* Sc2HfP2(100) surface in P4/mbm, 13.8 Å thin film: PBEsol density of states within about 0.2 eV of the Fermi level 0.886 states/eV per atom
* TiZnGa(11-20) surface in P-6m2, 4.2 Å thin film: rev-vdW-DF2 (remark: doubtful: it includes the strain energy of another functional's geometry) surface energy 1.44 J/m²
* AuCu3 in Pmmm, palladium dopant on a gold site (Pd_Au), 1 in every 8 substituted: LDA density of states within about 0.4 eV of the Fermi level 0.277 states/eV per atom
* ordered W0.375Mo0.625 in Im-3m, neutral molybdenum vacancy (V_Mo) (next to 8 Mo), 32 atoms per supercell: r2SCAN+SOC density of states within about 0.4 eV of the Fermi level 0.524 states/eV per atom
* Nb5Co6Pt in Immm: HSE06 density of states within about 0.4 eV of the Fermi level 0.720 states/eV per atom
* TiNbCo5Al in P4/mmm, neutral Nb-on-Al antisite, 32-atom cell: r2SCAN density of states within about 0.4 eV of the Fermi level 0.587 states/eV per atom, spin polarisation near the Fermi level 3.87 %, net spin moment of the cell 9.5 μB, largest spin moment on one atom 1.505 μB
* Zr2TiSn2Se10 in P3m1, neutral antisite titanium on the zirconium sublattice (Ti_Zr) (site 2 of 2), relative to the pure elements, supercell of 45 atoms: MACE-MPA-0+D3(BJ) (machine-learned potential) formation energy 0.90 eV
* LiH2N, Ni substituting for Li in a sheet, 12.5% Ni: HSE06 height between the outermost atoms 4.518 Å, change in area per atom 1.695 %
* LaZrNi2Ge2 in P-3m1, (11-20) surface, 4.2 Å film: r2SCAN+rVV10 surface energy 1.78 J/m²
* Mg2MnO3 in C2/m, calcium dopant on a magnesium site (Ca_Mg), 1 in every 8 substituted: r2SCAN+rVV10 (remark: doubtful: it includes the strain energy of another functional's geometry) substitution energy 0.24 eV
* Sr2Au3Ag(010) surface in Cm, 4.7 Å thin film: PBEsol computed band gap 0.00 eV
* Y4SbAsSe2 in P2/m, tungsten dopant on an antimony site (W_Sb), 1 in every 4 substituted: r2SCAN lattice constant a 7.236 Å, lattice constant b 4.171 Å, lattice constant c 7.222 Å, mean distance from the doped site to its 6 nearest neighbours 2.762 Å, change in volume per atom 0.099 %
* TaFeB4(11-20) surface in P6/mmm, 9.3 Å thin film: r2SCAN+rVV10 (remark: doubtful: it includes the strain energy of another functional's geometry) surface energy 3.10 J/m²
* MgRuIn2 in Cmcm, Fe substituting for Ru, 1 in 6: HSE06 density of states within about 0.4 eV of the Fermi level 0.323 states/eV per atom, spin polarisation near the Fermi level 7.69 %, net spin moment of the cell 2.844 μB, largest spin moment on one atom 3.267 μB
* Co2Cu5(100) surface in Immm, 6.1 Å thin film: PET-OMat-S (machine-learned potential) surface energy 1.87 J/m²
* CaPbHgO2Cl2 in Cm: r2SCAN volume 20.9 Å³ per atom
* InGa3Al2N6 in C2, (100) surface, 4.8 Å film: r2SCAN+D3(BJ) ionization energy 5.73 eV
* ordered Sn0.6Si0.4 in Cm, neutral tin vacancy (V_Sn) (site 5 of 6), silicon-rich, 30 atoms/cell: SevenNet-l3i5 (machine-learned potential) formation energy 0.75 eV
* GeSi2 in Amm2, neutral silicon vacancy (V_Si) (site 4 of 4), germanium-rich, 36 atoms/cell: PBEsol formation energy 2.99 eV
* NiS2 in P21/c, nanosheet, 1-layer slab: HISS ionization energy 6.72 eV
* AuCuSn3 in P-1, neutral antisite copper on the gold sublattice (Cu_Au), 30 atoms per supercell: PBEsol mean outward shift of the defect site's first shell of neighbours -0.086 Å, largest shift of a host atom 0.220 Å
* Fe5PtPdNi3(110) surface in P4mm, 5.5 Å thin film: PBEsol surface energy 2.47 J/m²
* TiCoPtGa in R3m, aluminum dopant on a gallium site (Al_Ga), 1 in every 8 substituted: r2SCAN density of states within about 0.4 eV of the Fermi level 0.227 states/eV per atom, net spin moment of the cell 0.004 μB, largest spin moment on one atom 1.696 μB
* K4W2OCl10 in Fmmm, sulfur dopant on a chlorine site (S_Cl) (3-fold site), 1 in every 20 substituted: HSE06 (remark: doubtful: the cells may differ in a second way, such as a distortion that only some of them made, so their differences needn't come from the stated change) density of states within about 0.4 eV of the Fermi level 0.242 states/eV per atom